{"compound": "Mn-Ru-Be compound MnRuBe4", "space_group": "F-43m, No. 216", "method": "r²SCAN", "mean Bader charge on manganese atoms [e]": 0.40, "mean Bader charge on ruthenium atoms [e]": -2.66, "mean Bader charge on beryllium atoms [e]": 1.38}
{"compound": "La-Y-In-Al compound LaYInAl", "space_group": "P4mm, No. 99", "method": "r²SCAN", "bulk resistivity times mean free path along the axis where the product is largest [×10⁻¹⁶ Ω m²]": 26.1}
{"compound": "Sc3Ni8In", "space_group": "R3m", "method": "r²SCAN", "interband contribution to ε2 at 3 eV": 12, "interband contribution to ε2 at 5 eV": 7.9}
{"compound": "tungsten molybdenum silicide W2MoSi6", "space_group": "C222, No. 21", "method": "r²SCAN", "bulk elastic modulus [GPa]": 233}
{"compound": "rubidium lithium lead chloride RbLiPbCl6", "space_group": "P312, No. 149", "method": "r2SCAN+rVV10", "mean Bader charge on rubidium atoms [e]": 0.89, "mean Bader charge on lithium atoms [e]": 0.91, "mean Bader charge on lead atoms [e]": 1.78, "mean Bader charge on chlorine atoms [e]": -0.60}
{"compound": "C9H9Br3N2O3", "space_group": "P-1, No. 2", "method": "r2SCAN+rVV10", "shear elastic modulus [GPa]": 6.2, "E-modulus [GPa]": 16.3, "ν": 0.30, "mass density [g cm⁻³]": 2.36, "bulk modulus (K) [GPa]": 12.0, "Ranganathan–Ostoja-Starzewski anisotropy index": 13}
{"compound": "ZnFeO(PO4)", "space_group": "Cc, No. 9", "method": "r2SCAN+U", "mean Zn Bader volume [Å^3]": 10.8, "mean Fe Bader volume [Å^3]": 7.6, "mean P Bader volume [Å^3]": 2.9, "mean O Bader volume [Å^3]": 14.3}
{"compound": "KSbBr4", "space_group": "C2/c, No. 15", "method": "r2SCAN+rVV10", "Vzz at the K nucleus [×10²¹ V/m²]": 0.86, "η of the EFG at K": 0.95, "abs(CQ) for K [MHz]": 1.25, "highest nuclear quadrupole resonance frequency of potassium [MHz]": 0.711, "Vzz at the Sb nucleus [×10²¹ V/m²]": -1.84, "η of the EFG at Sb": 0.99}
{"compound": "SiAs", "space_group": "Cmc21, No. 36", "method": "r2SCAN+rVV10", "elastic modulus c11 [GPa]": 148, "elastic modulus c12 [GPa]": 22.9, "elastic modulus c13 [GPa]": 10.4, "elastic modulus c22 [GPa]": 113, "elastic modulus c23 [GPa]": 14.9, "elastic modulus c33 [GPa]": 26.6}
{"compound": "VWSe4", "space_group": "P-6m2", "method": "r2SCAN+rVV10", "density of states at the Fermi energy including spin-orbit interaction [per eV per atom]": 0.08}
{"compound": "copper gold indium sulfide Cu2AuInS4", "space_group": "I-42m, No. 121", "method": "r²SCAN", "interband contribution to ε2 at 3 eV": 2.8, "interband contribution to ε2 at 5 eV": 5.6}
{"compound": "Th5PSe4", "space_group": "I4/mmm, No. 139", "method": "r2SCAN+rVV10", "bare conduction-electron plasma energy Ep [eV]": 5.13, "lowest bare plasma energy over all polarisations [eV]": 4.93, "energy of the lowest plasmon mode [eV]": 13.06, "plasmonic FOM (−Re ε/Im ε) at 633 nm": 1.5, "total solar absorptance of an opaque surface [%]": 34, "visible light transmittance of a 10 nm film [%]": 63}
{"compound": "51R-SiC", "space_group": "R3m", "method": "r2SCAN shifted to the HSE06 gap", "energy at which direct absorption first reaches 1 per micrometre [eV]": 4.63, "calculated blueshift of the absorption onset from the bandgap [eV]": 1.74, "energy at which direct absorption first reaches 10 per micrometre [eV]": 5.41, "α_direct at λ = 589 nm [per μm]": 0.00, "photovoltaic efficiency limit of a 0.5 μm film from direct optical transitions [%]": 0.0}
{"compound": "MgZn6Al2", "space_group": "Immm", "method": "r²SCAN", "bare conduction-electron plasma energy Ep [eV]": 7.27, "lowest bare plasma energy over all polarisations [eV]": 6.84, "energy of the lowest plasmon mode [eV]": 12.86, "plasmonic FOM (−Re ε/Im ε) at 633 nm": 1.2, "total solar absorptance of an opaque surface [%]": 18, "visible light transmittance of a 10 nm film [%]": 11}
{"compound": "ZrRhZn4", "space_group": "F-43m", "method": "r²SCAN", "interband contribution to ε2 at 0.5 eV": 15, "interband contribution to ε2 at 0.75 eV": 16, "interband contribution to ε2 at 1 eV": 15, "interband contribution to ε2 at 1.25 eV": 18, "interband contribution to ε2 at 1.5 eV": 22, "interband contribution to ε2 at 2 eV": 32}
{"compound": "RbSbO2", "space_group": "C2/c, No. 15", "method": "r²SCAN", "mean Rb Bader volume [Å^3]": 26.5, "mean Sb Bader volume [Å^3]": 24.5, "mean O Bader volume [Å^3]": 16.7}
{"compound": "BaSr2PtO6", "space_group": "P21/c", "method": "r²SCAN", "shear elastic modulus [GPa]": 33.5, "E-modulus [GPa]": 89.8, "ν": 0.34, "mass density [g cm⁻³]": 6.39, "bulk modulus (K) [GPa]": 92.6, "Ranganathan–Ostoja-Starzewski anisotropy index": 0.48}
{"compound": "strontium indium gallium silicide Sr3InGaSi2", "space_group": "Imm2, No. 44", "method": "r²SCAN", "mean Bader charge on strontium atoms [e]": 1.34, "mean Bader charge on indium atoms [e]": -0.54, "mean Bader charge on gallium atoms [e]": -0.62, "mean Bader charge on silicon atoms [e]": -1.43}
{"compound": "CaPd7Ge2", "space_group": "I4/mmm", "method": "r²SCAN", "plasma frequency ωp [eV]": 3.44, "root-mean-square Fermi velocity [×10⁵ m/s]": 4.75, "ρ0 × λ [×10⁻¹⁶ Ω m²]": 21.3, "ωp,min [eV]": 3.24, "largest principal plasma frequency [eV]": 3.82, "best-axis ρλ [×10⁻¹⁶ Ω m²]": 16.3}
{"compound": "rubidium gadolinium mercury selenide RbGdHgSe3", "space_group": "Cmcm, No. 63", "method": "r2SCAN+rVV10", "volume [A^3/atom]": 30}
{"compound": "YInGaSn", "space_group": "Pmmm", "method": "r²SCAN", "bulk elastic modulus [GPa]": 66}
{"compound": "cesium hafnium sulfide Cs4HfS4", "space_group": "I-42m, No. 121", "method": "r2SCAN+rVV10", "E_f [eV/atom]": -1.6}
{"compound": "Er", "space_group": "P63/mmc, No. 194", "method": "r²SCAN", "absorption cross section per unit volume of a small sphere in water from 400 to 700 nm [μm²/μm³]": 16, "absorption cross section per unit volume of a small sphere in water from 700 to 1350 nm [μm²/μm³]": 5.8}
{"compound": "Mg-In compound Mg8In", "space_group": "I4/mmm, No. 139", "method": "r²SCAN", "absorption cross section per unit volume of a small sphere in water from 400 to 700 nm [μm²/μm³]": 4.9, "absorption cross section per unit volume of a small sphere in water from 700 to 1350 nm [μm²/μm³]": 1.4}